Simulation summary

rubidium sodium zinc sulfide RbNaZnS$_{2}$ in C2/c, (001) facet, film thickness 10.6 Å by r2SCAN+SOC -> electron affinity 1.9 eV
magnesium titanium nitride MgTiN$_{2}$ in R$\bar{3}$m, (11$\bar{2}$0) facet, film thickness 10.5 Å by GGA-PBEsol -> electron affinity 3.5 eV
cubic LiI (110), film thickness 8.4 Å by r2SCAN+rVV10 -> electron affinity 1.8 eV [experiment: LiI (Fm-3m): electron affinity = 1.4 eV]
rubidium antimonide RbSb in P2$_{1}$2$_{1}$2$_{1}$, (001) facet, film thickness 12.7 Å by HSE06 -> electron affinity 1.1 eV
rubidium barium tantalum oxide RbBa$_{2}$TaO$_{5}$ in Immm, (010) facet, film thickness 12.9 Å by HSE06 -> electron affinity 2.5 eV
bismuth sulfide Bi$_{2}$S$_{3}$ in R$\bar{3}$c, (0001) facet, film thickness 12.4 Å by HSE12 -> electron affinity 3.2 eV
calcium lead bromide CaPb$_{2}$Br$_{6}$ in C2/m, sheet, number of layers: 2 by HSE06 -> electron affinity 3.4 eV
nickel tantalum oxide NiTaO$_{4}$ in I4$_{1}$md, (100) facet, film thickness 9.8 Å by r²SCAN -> electron affinity 7.1 eV
HgGeS in P3m1, (11-20) surface, 10.7 Å film by LDA -> electron affinity 4.5 eV
Li2BaGeO4 in I-42m, (100) surface, 5.4 Å film by BEEF-vdW -> electron affinity 3.1 eV
strontium silver sulfide SrAg$_{2}$S$_{2}$ in P$\bar{3}$m1, (0001) facet, film thickness 6.9 Å by LAK -> electron affinity 3.0 eV
In$_{2}$AsSb (110) in I$\bar{4}$2d, film thickness 11.2 Å by HSE06 -> electron affinity 3.9 eV
Ga$_{4}$Se$_{3}$S in C2/m, sheet, 1 layer thick by HSE06+D3(BJ) (remark: doubtful) -> electron affinity 3.4 eV
RbBS$_{3}$ (001) in P2$_{1}$/c, film thickness 5.6 Å by HISS -> electron affinity 1.9 eV
Mg2Zn3SSe4 in Imm2, (010) surface, 8.1 Å film by r2SCAN+D3(BJ) -> electron affinity 3.5 eV
Cs2PdSb2 in Cmcm, (010) surface, 22.6 Å film by HLE17 -> electron affinity 1.8 eV
InAl2NAs2 in Cm, (010) surface, 7.5 Å film by MS-PBEl -> electron affinity 3.6 eV
tantalum nitride TaN in I4$_{1}$md, (110) facet, film thickness 13.3 Å by HSE06 -> electron affinity 2.4 eV
beryllium cadmium selenide Be$_{2}$CdSe$_{3}$ in Fdd2, (010) facet, film thickness 5.8 Å by HSEsol -> electron affinity 3.1 eV
HCdOF, (010) film, thickness ≈ 11 Å, indices referred to the ordered cell, Br substituted for the outermost F by HSE06 -> electron affinity 4.7 eV
Ba2UCuO6 in I4/m, (100) surface, 8.5 Å film by GGA-PBEsol -> electron affinity 4.4 eV
Sn$_{3}$S$_{4}$Se$_{2}$, sheet by SCAN -> electron affinity 5.2 eV
lead manganese chloride PbMn$_{2}$Cl$_{6}$ in P$\bar{3}$1m, (10$\bar{1}$1) facet, film thickness 12.4 Å by SOGGA -> electron affinity 4.1 eV
K$_{6}$AsBi (11$\bar{2}$0) in P$\bar{6}$m2, film thickness 8.9 Å by r²SCAN -> electron affinity 2.6 eV